Calculated properties

* GeSi5 in P3m1, -2.25% (0001) biaxial strain, out-of-plane dimension fixed: GLLB-SC calculated bandgap 0.70 eV
* PdSe2 (palladium diselenide) in P2_1/c: HSE06 calculated bandgap 0.00 eV [experiment: PdSe2 (distorted pyrite-type orthorhombic, Pbca): band gap = 0.4 eV]
* CaYRu2Si2 in P4mm: r²SCAN+SOC calculated bandgap 0.00 eV
* ZnSnP2 (zinc tin diphosphide) in P-4m2, ε_biax = -1% in the (001) plane: LDA calculated bandgap 0.42 eV [experiment: ZnSnP2 (chalcopyrite, I-42d): band gap = 1.45 eV (300 K, direct, undoped)]
* YAlN2 in P3m1: MVS calculated bandgap 2.45 eV
* PbNbO3 in Pm-3m, on the lattice of BaNbO3: r²SCAN-L calculated bandgap 0.00 eV
* Cs4TlCl5 in I4, +2.4% strain along the [100] axis, no transverse cell relaxation: N12-SX calculated bandgap 5.29 eV
* MgCdS2 in I-42d: HSE06 calculated bandgap 3.23 eV
* HfAgZn2 in F-43m: HSE06 calculated bandgap 0.00 eV
* BaPb2F6 in Immm, under 7.5 GPa: HSE06 calculated bandgap 5.67 eV
* Ba2MgO3 in Immm: PBEsol+D3(BJ) calculated bandgap 1.77 eV
* Ca4PbTe5 in I4/mmm, under 2 GPa: HSE06 calculated bandgap 1.66 eV